IrIn in C2/m by r2SCAN => resistivity times mean free path along worst axis 42.6 ×10⁻¹⁶ Ω m²
ScInSn$_{2}$ in P4/mmm by r2SCAN => resistivity times mean free path along worst axis 12.5 ×10⁻¹⁶ Ω m²
ordered Mg$_{1.5}$Zn$_{0.5}$Pt in Pnma by r2SCAN => resistivity times mean free path along worst axis 21.6 ×10⁻¹⁶ Ω m²
SrCaPd in P2$_{1}$/c by r2SCAN => resistivity times mean free path along worst axis 38.2 ×10⁻¹⁶ Ω m²
ScCoAl in P$\bar{6}$2m by r2SCAN => resistivity times mean free path along worst axis 33.1 ×10⁻¹⁶ Ω m²
Ti$_{12}$PtAl$_{3}$ in P4/mmm by r2SCAN => resistivity times mean free path along worst axis 31.3 ×10⁻¹⁶ Ω m²
YMgGa$_{3}$ in Cmcm by r2SCAN => resistivity times mean free path along worst axis 28.9 ×10⁻¹⁶ Ω m²
Ca2AlGe in Amm2 by r2SCAN => resistivity times mean free path along worst axis 100 ×10⁻¹⁶ Ω m²